We ran GGA-PBEsol on SrCu2Sb2 [P-3m1] and found that its c-axis resistivity–mean free path product is 21.69 10⁻¹⁶ Ω m². We ran LDA on cubic Al2Ti [Fm-3m, No. 225] (cell parameters taken from PtAl2) and found that its lowest optical phonon frequency at Γ (imaginary shown as negative) is 291.8 cm-1. When zinc-blende AlAs [F-43m] (+2.25% biaxial strain in the (001) plane) is calculated with PBEsol+D3, the elastic strain energy is 7.204 meV per atom and the mean in-plane normal stress in the tension-positive convention is 2.219 GPa. When trigonal NiCo3SiGe [P3m1, No. 156] is calculated with LDA (remark: doubtful: it includes the strain energy of another functional's geometry), the formation energy from the elements is -0.4 eV atom⁻¹.